Computed values

PBE+D3 gives rhombohedral In<sub>2</sub>AlGaS<sub>6</sub> in R3 a transverse sound velocity v<sub>t</sub> of the polycrystalline aggregate of 2.460 km s⁻¹ and a Debye temperature from elastic constants of 303.5 K.
GGA-PBE gives cubic Ni<sub>3</sub>Ir in Pm-3m a transverse sound velocity v<sub>t</sub> of the polycrystalline aggregate of 2.870 km s⁻¹ and a Debye temperature from elastic constants of 419.4 K.
MACE-MPA-0 (machine-learned potential) predicts that Ga2AlAs3 in Cc has a transverse sound velocity v<sub>t</sub> of the polycrystalline aggregate of 2.680 km s⁻¹ and a Debye temperature from elastic constants of 310.6 K.
SevenNet-0 (machine-learned potential) gives triclinic Na<sub>3</sub>Y<sub>3</sub>Se<sub>2</sub>S<sub>4</sub> in P-1 a transverse sound velocity v<sub>t</sub> of the polycrystalline aggregate of 2.511 km s⁻¹ and a Debye temperature from elastic constants of 288.1 K.
GGA-PBE gives K5Cl3Br2 in C2/m a transverse sound velocity v<sub>t</sub> of the polycrystalline aggregate of 1.961 km s⁻¹ and a Debye temperature from elastic constants of 200.2 K.
GFN1-xTB (tight binding) gives monoclinic InGa<sub>2</sub>Al<sub>2</sub>As<sub>2</sub>P<sub>3</sub> in Cm a transverse sound velocity v<sub>t</sub> of the polycrystalline aggregate of 2.853 km s⁻¹ and a Debye temperature from elastic constants of 334.7 K.
GFN1-xTB (tight binding) gives orthorhombic Al<sub>4</sub>P<sub>3</sub>As in Amm2 a transverse sound velocity v<sub>t</sub> of the polycrystalline aggregate of 3.653 km s⁻¹ and a Debye temperature from elastic constants of 436.4 K.
SevenNet-l3i5 (machine-learned potential) gives orthorhombic MgInGaO<sub>4</sub> in Imma a transverse sound velocity v<sub>t</sub> of the polycrystalline aggregate of 3.383 km s⁻¹ and a Debye temperature from elastic constants of 491.6 K.
SevenNet-l3i5 (machine-learned potential) predicts that rhombohedral Mg<sub>2</sub>CdZn<sub>3</sub>O<sub>6</sub> in R3 has a transverse sound velocity v<sub>t</sub> of the polycrystalline aggregate of 2.768 km s⁻¹ and a Debye temperature from elastic constants of 394.2 K.
PET-OMat-S (machine-learned potential) gives orthorhombic ZrTiNb<sub>2</sub>B<sub>8</sub> in Cmmm a transverse sound velocity v<sub>t</sub> of the polycrystalline aggregate of 5.970 km s⁻¹ and a Debye temperature from elastic constants of 926.1 K.
r²SCAN gives L12 PtAu<sub>3</sub> a transverse sound velocity v<sub>t</sub> of the polycrystalline aggregate of 1.008 km s⁻¹ and a Debye temperature from elastic constants of 133.1 K.
PET-OMAD-S (machine-learned potential) gives tetragonal K<sub>3</sub>NaIn<sub>4</sub>Te<sub>8</sub> in P422 a transverse sound velocity v<sub>t</sub> of the polycrystalline aggregate of 1.397 km s⁻¹ and a Debye temperature from elastic constants of 145.1 K.
SevenNet-l3i5 (machine-learned potential) gives TiGe2O6 in C2 a transverse sound velocity v<sub>t</sub> of the polycrystalline aggregate of 2.344 km s⁻¹ and a Debye temperature from elastic constants of 302.8 K.
PET-OMat-S (machine-learned potential) gives Mn2CuAuIn8 in P422 (remark: not the ground state) a transverse sound velocity v<sub>t</sub> of the polycrystalline aggregate of 1.460 km s⁻¹ and a Debye temperature from elastic constants of 178.6 K.
GGA-PBEsol predicts that monoclinic ScGaYAlN<sub>4</sub> in Pm has a transverse sound velocity v<sub>t</sub> of the polycrystalline aggregate of 2.989 km s⁻¹ and a Debye temperature from elastic constants of 425.6 K.
MACE-MPA-0 (machine-learned potential) predicts that triclinic TiGeSi<sub>2</sub>N<sub>4</sub>O<sub>2</sub> in P1 has a transverse sound velocity v<sub>t</sub> of the polycrystalline aggregate of 3.947 km s⁻¹ and a Debye temperature from elastic constants of 547.4 K.